Simulation summary

| Crystal | Space group | System | Theory | Result | expt. |
|---|---|---|---|---|---|
| RaAg2GeS4 | I222 | - | r²SCAN, averaged at 300 K, over all directions | mean hole effective mass mh* 0.52 m0 | - |
| bismuth tungstate | Aea2 | - | hybrid DFT (HSE06) | calculated direct gap Eg^dir 3.55 eV; calculated band gap with SOC 3.52 eV; crystallographic density Dx 9.12 g cm⁻³; formation energy with respect to competing phases -37 meV atom⁻¹ | Bi2WO6 (Pca21): density = 9.5 g/cm³ |
| Ac4SbS3 | I4/mmm | - | DFT (r2SCAN) | ΔEf -2.0 eV atom⁻¹ | - |
| B2AsP | Pna21 | - | hybrid DFT (HSE06) | cell volume per atom 13 Å³/atom | - |
| ordered SiTe0.5S0.5 | P1 | - | r²SCAN+rVV10 | ΔEf -0.2 eV atom⁻¹ | - |
| BeNiO2 | P3m1 | - | r²SCAN+U | modulus of rigidity 84 GPa; E 219 GPa | - |
| Pt2SnO6 | C2/m | - | hybrid DFT (HSE06) | magnetic moment per atom 0.0 μ_B/atom | - |
| Hf2SnO2 | I4/mmm | - | DFT (r2SCAN) | modulus of rigidity 41 GPa; E 114 GPa | - |
| Ta5Mo4B2(170) surface | Cmmm | - | DFT (r2SCAN) | surface energy σ 3.3 J/m^2 | - |
| Ta2Zn3Al14Si | C2/m | - | DFT (r2SCAN) | ΔEf 0.0 eV atom⁻¹ | - |
| Pb7Bi4Te13 | P-1 | temperature: 600, bands: hse06, carriers: electrons, doping: 19 | strained cells' stresses (r²SCAN+rVV10) | longitudinal modulus M passed to AMSET 60 GPa | - |
| ordered In0.5Ga0.5Te0.5Se0.5 | R3m | temperature: 600, bands: hse06, carriers: electrons, doping: 19 | perturbation theory (r²SCAN) | electronic contribution to the dielectric constant as entered in AMSET 7.9 | - |